First-principles data

crystal & space group & system & functional & remark & result \\
\hline
Y$_{2}$Au$_{2}$Zn$_{3}$ & C2/m & - & DFT (LDA) & doubtful: it includes the strain energy of another functional's geometry & formation energy -0.59 eV atom⁻¹ \\
Sc$_{2}$Pd$_{3}$Al & P$\bar{3}$m1 & neutral Al on the Pd site (Al$_{\mathrm{Pd}}$) (next to 1 Al, 6 Pd and 7 Sc), 48-atom cell, from the pure elements & MACE-MPA-0 (machine-learned potential) & - & defect formation enthalpy ΔH$_{f}$ 1.07 eV \\
ordered Zr$_{0.5}$Ti$_{1.5}$Ge & I4mm & (100) surface plane, 5.6 Å film & DFT-r2SCAN & - & surface energy per unit area 2.12 J m-2 \\
PdNi$_{4}$ & C2/m & (001) surface plane, 15.9 Å film & DFT-PBEsol & - & density of states within about 0.2 eV of the Fermi energy 1.704 states/eV per atom; spin polarization near the Fermi level -80.10 %; maximum spin magnetic moment on a single atom 0.787 Bohr magnetons \\
ordered HfS$_{1.6}$Se$_{0.4}$ & P3m1 & N atom occupying a S lattice site (N$_{\mathrm{S}}$) (site 6 of 8), 1 in 24 & DFT-r2SCAN & - & calculated E$_{gap}$ (HOMO-LUMO) 0.000 eV \\
Sn$_{2}$F$_{3}$Cl & P2$_{1}$3 & neutral Cl self-interstitial (Cl$_{\mathrm{i}}$), 24-atom cell & rMS-RPBEl & - & total spin magnetic moment of the cell 1 Bohr magnetons; maximum spin magnetic moment on a single atom 0.380 Bohr magnetons \\
MgV2O6 & C2/c & (001) surface, 10.8 Å film & r²SCAN+rVV10 & - & ionization potential 8.56 eV \\
Fe3Si4 & C2/m & - & DFT-r2SCAN & - & formation energy -0.06 eV atom⁻¹ \\